## C2/m As2Te3(001) on R-3m RbDyS2(0001)
r2SCAN+rVV10 results
work of separation per unit area: 0.338 J/m2
d_min (film–substrate): 3.54 angstrom
interface dipole Δ: 2.35 eV

## NiSb(10-10)/HfN(100)
r2SCAN+rVV10 results
work of separation per unit area: 1.60 J/m2
d_min (film–substrate): 2.86 angstrom
interfacial contact potential: 2.55 eV

## TiN(001)/olivine-structured BeAl2O4(100) interface
r2SCAN+rVV10 results
remark: this method failed a lab check: a work of adhesion's change between two substrates
interface separation energy: 1.24 J/m2
work of adhesion Wad (at most 2γ_metal): 1.24 J/m2
wetting angle: 108 °

## SrTa2O6(100)/HfSe3(001)
r2SCAN+rVV10 results
work of separation per unit area: 0.377 J/m2
d_min (film–substrate): 3.18 angstrom
interface dipole Δ: -0.185 eV